Within BLYP, an Au2CsP(010) slab (No. 63) (14.4 Å thick film) is found to have an ionization potential (IP) of 2.71 eV.

Within LDA, a cryolite-type F6Na3Sc(001) slab (12.2 Å thick film) is found to have an ionization potential (IP) of 7.50 eV.

an O4Ti2V(100) slab (No. 43) (4.7 Å thick film) was studied in HSE (remark: doubtful), where its ionization potential (IP) equals 3.88 eV.

A two-dimensional (2D) nanosheet of LiCN4H2O was studied in vdW-DF3-opt2, where its ionization potential (IP) equals 6.11 eV.

Within GGA-PBEsol, a (0001) film of Ba2NiF6 (about 9 Å thick (on the ordered crystal's own axes), with Ca for the outermost Ba) is found to have an ionization potential (IP) of 5.16 eV.

Within WC, the (100) surface of HPN2 (P212121) (7.0 Å film) is found to have an ionization potential (IP) of 5.78 eV.

Within HSE, a Cd3Se2Te3Zn2(11-20) slab (No. 160) (4.4 Å thick film) is found to have an ionization potential (IP) of 6.05 eV.

a CsP2RbZn2(11-20) slab (No. 164) (6.1 Å thick film) was studied in HISS, where its ionization potential (IP) equals 3.98 eV.

A two-dimensional (2D) nanosheet of Mo5Se8Te2 (No. 8) (2 layers thick) was studied in r2SCAN+D3(BJ), where its ionization potential (IP) equals 5.17 eV.

Within HSE, an As2K(110) slab (No. 12) (13.7 Å thick film) is found to have an ionization potential (IP) of 4.12 eV.

A sheet of W2MoS6 (Cm) (2 layers) was studied in LDA (remark: doubtful), where its ionization potential (IP) equals 5.57 eV.

Within r2SCAN+rVV10, a neutral In vacancy in a sheet of InNbO3 (30-atom cell) (remark: doubtful) is found to have an ionization potential (IP) of 5.91 eV.

Within HSE, a BaMg2O8P2(10-11) slab (No. 147) (4.0 Å thick film) is found to have an ionization potential (IP) of 7.49 eV.

a Br2O2Pb4S(010) slab (No. 12) (4.1 Å thick film) was studied in LDA, where its ionization potential (IP) equals 5.23 eV.

A two-dimensional (2D) nanosheet of MnNiS4 was studied in HISS (remark: doubtful), where its ionization potential (IP) equals 6.21 eV.

Within MVS, the (110) surface of NaAlSe2 (I-42d) (7.0 Å film) is found to have an ionization potential (IP) of 5.86 eV.